Computed values

When BeCd$_{3}$S$_{2}$Se$_{2}$ in R3m, No. 160 is calculated with DFT-PBEsol, the lowest optical phonon at the zone centre (negative if imaginary) is 28.27 cm⁻¹.
We ran DFT-PBEsol on Co$_{8}$Cu in I4/mmm, No. 139 and found that its lowest optical phonon at the zone centre (negative if imaginary) is 167.5 cm⁻¹.
We ran PET-OMat-S (machine-learned potential) on ScIn$_{3}$C$_{3}$ in P6$_{3}$/mmc, No. 194 (in the unit cell of ScGa$_{3}$C$_{3}$) and found that its lowest optical phonon at the zone centre (negative if imaginary) is 45.94 cm⁻¹.
We ran PET-OMat-S+D3(BJ) (machine-learned potential) on ordered Hg$_{0.2}$Cd$_{0.8}$S in I$\bar{4}$, No. 82 and found that its lowest optical phonon at the zone centre (negative if imaginary) is 40.60 cm⁻¹.
We ran DFT-r2SCAN on L21 VFe$_{2}$Al (under biaxial strain of +1% in the (001) plane) and found that its lowest optical phonon at the zone centre (negative if imaginary) is 244.6 cm⁻¹.
When MgZrPd$_{2}$ in Cmmm, No. 65 is calculated with PET-OMAD-S (machine-learned potential), the lowest optical phonon at the zone centre (negative if imaginary) is 54.36 cm⁻¹.
We ran DFT-PBEsol on HfRhGa in Pnma and found that its lowest optical phonon at the zone centre (negative if imaginary) is 57.49 cm⁻¹.
We ran SevenNet-l3i5 (machine-learned potential) on WRu$_{4}$ in I4/m, No. 87 and found that its lowest optical phonon at the zone centre (negative if imaginary) is 87.11 cm⁻¹.
We ran DFT-HSE06 on TaNbPt in Fmmm, No. 69 and found that its lowest optical phonon at the zone centre (negative if imaginary) is 93.26 cm⁻¹.
When HfWV$_{2}$Si$_{4}$ in Pmm2, No. 25 is calculated with DFT-HSE06, the lowest optical phonon at the zone centre (negative if imaginary) is 82.85 cm⁻¹.
We ran PET-OMAD-S (machine-learned potential) on MgHg$_{2}$Zn$_{2}$Se$_{5}$ in I$\bar{4}$m2, No. 119 and found that its lowest optical phonon at the zone centre (negative if imaginary) is 20.93 cm⁻¹.
We ran SevenNet-l3i5 (machine-learned potential) on MgTiBr6 in R-3 and found that its lowest optical phonon at the zone centre (negative if imaginary) is 51.90 cm⁻¹.